First-principles data

| formula | case | theory | remark | result |
|---|---|---|---|---|
| the reaction CHCHC* → CHC* + CH* on Si-terminated NiSi2(111) | - | RPBE//rev-vdW-DF2 | a much lower path may exist | activation energy from the adsorbed reactant 2.71 eV |
| gas-phase dissociation SiH2Me → SiHMe + H | - | PBE0-D3(BJ)//ωB97X-D3(BJ) | not checked against measurements | ΔE_diss(0 K) 2.96 eV |
| amorphous SiO2 with 4.1 OH per nm² | reaction Mo(CO)6 → Mo(CO)5* + CO at a full inhibitor layer of methanesulfonic acid (bound by MeSO3H + OH* → CH3SO3* + H2O; 3.4 per nm²), 1.45 nm² cell, gas at 10 Pa | transition-state theory on rev-vdW-DF2//r²SCAN+rVV10 | not checked against measurements; one patch of a glass that a learned potential made; the slab has a lower form; with estimated vibrations | log10 of the first-order rate constant for reaction of the adsorbed species, in s⁻¹, at 250 °C -8.5 |
| low-density a-InGaZnO4 model with ρ = 4.75 g·cm⁻³ | O atom (neighbours Ga at 1.86 Å (which has 4 O), Zn at 1.99 Å (4 O), In at 2.13 Å (5 O); 1.7 Å from the defect) at an O vacancy (charge +2; the missing O was bonded to 1 In, 1 Ga and 1 Zn; nearest metals Zn at 2.0 Å, In at 2.3 Å, Ga at 2.9 Å, Zn at 3.2 Å and Ga at 3.3 Å), broadened by 1 eV, energy scale aligned to the experimental peak of ZnO | LAK with a full core hole on r²SCAN geometries | not checked against measurements; a learned potential made the glass | cross section at the 1st of 3 maxima in the O K-edge NEXAFS spectrum 1.00 Mb; absolute height of the 2nd of 3 peaks in the oxygen K-edge absorption spectrum 0.45 Mb; oxygen K-edge X-ray absorption cross section at peak 3 of 3 0.44 Mb |
| fluorite CaF2 | yttrium substituting for calcium, charge state +1 | r2SCAN | such values missed their lab check, which had only other elements | average change in fluorine 1s binding energy from its perfect-crystal value for 8 atoms 2.3 Å from the defect center (initial-state approximation) 1.05 eV; average change in calcium 2p binding energy from its perfect-crystal value for 8 atoms 3.9 Å from the defect center (initial-state approximation) 0.51 eV |
| gaseous InCl2I | name: dichloroiodoindium | binary-encounter-Bethe (BEB) theory on Hartree-Fock orbitals with an ωB97M-V threshold | not checked against measurements | rate coefficient for ionization by electron impact (Maxwell–Boltzmann distribution, k_BT_e = 2 eV) 3.7e-16 m³/s; rate coefficient for ionization by electron impact (Maxwell–Boltzmann distribution, k_BT_e = 3 eV) 3.3e-15 m³/s; rate coefficient for ionization by electron impact (Maxwell–Boltzmann distribution, k_BT_e = 5 eV) 2.2e-14 m³/s; rate coefficient for ionization by electron impact (Maxwell–Boltzmann distribution, k_BT_e = 10 eV) 1.1e-13 m³/s |
| gas-phase reaction SiH3(dmp) → SiH3 + dmp | dmp: 3-dimethylaminopropyl | a collision-limit estimate on CCSD(T)//PBE0-D3(BJ) | not checked against measurements | log10 of an upper bound on the high-pressure rate constant in s⁻¹ at 200 °C -19.7; log10 of an upper bound on the high-pressure rate constant in s⁻¹ at 300 °C -12.8; log10 of an upper bound on the high-pressure rate constant in s⁻¹ at 400 °C -7.9 |
| clean Rh(111) surface | surface Rh atom (bonded to H and 9 Rh, and to B of the adsorbate; 0.1 Å above the adsorbate-free surface's top heavy atom; one of 2 alike) beside reacted B2H6 (split into B2H5 (on Rh) and H (on Rh)), areal coverage of 1.01 per square nanometer | r²SCAN on r²SCAN+rVV10 geometries | other products may be lower | Bader effective charge of rhodium in the ground state -0.01 e; q_Bader(Rh) with the core hole (hole charge included) -0.13 e |